| compound | space group | case | theory | remark | result |
|---|---|---|---|---|---|
| Zn₂CuNi₆ | C2/m, monoclinic | - | r²SCAN+SOC | - | magnetocrystalline anisotropy energy per unit volume 0.32 MJ/m³; anisotropy energy E_ani 0.049 meV per magnetic atom; magnetic anisotropy field HK 3.6 T; hardness parameter κ 2.83; theoretical limit of the magnetic energy product (BH)_max 10 kJ/m³ |
| Sr4CaMn2O6S2 | P-4m2 | neutral Sr vacancy, site 2g at 0 0.5 0.2, Sr-rich | r2SCAN | - | unrelaxed formation energy E_f 7.06 eV |
| Cu₂Pt₉Rh | P4/mmm, tetragonal | - | r²SCAN+SOC | - | magnetocrystalline anisotropy energy per unit volume 2.14 MJ/m³; anisotropy energy E_ani 2.3 meV per magnetic atom |
| GaCuPtPd | Pmmm, orthorhombic | - | r2SCAN | - | Vzz(Pt) -19.4 ×10²¹ V/m²; Pt quadrupolar asymmetry parameter ηQ 0.54 |
| Al₂ZnFe₅ | I4/mmm, tetragonal | - | r²SCAN+SOC | - | magnetocrystalline anisotropy energy per unit volume 0.53 MJ/m³; anisotropy energy E_ani 0.066 meV per magnetic atom; magnetic anisotropy field HK 0.95 T; hardness parameter κ 0.58; theoretical limit of the magnetic energy product (BH)_max 394 kJ/m³ |
| 19H-SiC | P3m1 | - | r2SCAN | signs depend on the cell's orientation | linear electrooptic coefficient r51 (electronic only) 0.53 pm/V; linear electrooptic coefficient r13 (electronic only) 0.55 pm/V; linear electrooptic coefficient r33 (electronic only) -0.87 pm/V; linear electrooptic coefficient r22 (electronic only) -0.12 pm/V |
| Zn₃Au₂Sr₂ | C2/m, monoclinic | - | r2SCAN | - | Vzz(Au) 21.3 ×10²¹ V/m²; Au quadrupolar asymmetry parameter ηQ 0.29 |
| Mn₃Hf₃Ge₂Si | P6̄2m, hexagonal | - | r²SCAN+SOC | - | orbital moment per Hf atom (M ∥ c) -0.039 μ_B; orbital moment per Mn atom (M ∥ c) 0.019 μ_B; orbital moment per Ge atom (M ∥ c) -0.002 μ_B; orbital moment per Si atom (M ∥ c) -0.001 μ_B; orbital contribution to the Hf magnetic moment with spins oriented along the a axis -0.033 μ_B; orbital contribution to the Mn magnetic moment with spins oriented along the a axis 0.018 μ_B |
| russellite bismuth tungstate | - | point defect Pb_Bi, 4a site at x = 0.02, y = 0.08, z = 0, growth conditions giving the lowest defect formation energy | r²SCAN with HSE06 band edges | - | formation energy (charge +1, Fermi level at VBM) -0.14 eV |
| VCr2Ni9 | P4/mmm | - | r²SCAN+SOC | - | orbital moment per V atom (M ∥ c) -0.010 μ_B; orbital moment per Cr atom (M ∥ c) 0.007 μ_B; orbital contribution to the Cr magnetic moment with spins oriented along the a axis 0.006 μ_B |
| niobium phosphide (001) [I4₁md]/palladium monogermanide (111) [Pnma] | - | - | r²SCAN+rVV10 | the work of separation and contact potential missed their lab checks | W_sep 1.92 J m⁻²; Φ(film) − Φ(substrate) 0.05 eV |
| tetragonal perovskite BTO | - | point defect Fe_Ba, in the growth limit that most favours this defect | r²SCAN with HSE06 band edges | By its imaginary polar vibration the perfect crystal would distort at 0 K, and these numbers are for the undistorted form | energy of defect formation with the Fermi level at the gap centre 0.72 eV |